Computed values

The (010) face of Zr4CN3 [C2/m] (thickness t = 6.4 Å) was studied in PBE, where its WF equals 3.37 eV. Within rev-vdW-DF2, a sheet of NbHfSe2Te2 [P2/m] (1 layer) is found to have a WF of 4.89 eV. Within AM05, the (010) face of TiPdSi2 [Pmc21] (thickness t = 9.5 Å) is found to have a WF of 4.50 eV. Within PBEsol, the (010) face of Ni3AgZn4 [Cmmm] (thickness t = 18.0 Å) is found to have a WF of 4.49 eV. The (001) face of ordered FeGe0.5Si0.5 [P21] (thickness t = 4.6 Å) was studied in PBE, where its WF equals 4.47 eV. Within AM05, the (10-10) face of NiCuSb2 [P-3m1] (thickness t = 7.0 Å) is found to have a WF of 4.53 eV. Within PBEsol, a (0001) slab of zinc metal (approximately 7 Å thick) is found to have a WF of 4.52 eV. Within PBE+D3(BJ), a 2D form of vanadium(IV) sulfide [P-3m1] (5L) is found to have a WF of 5.49 eV.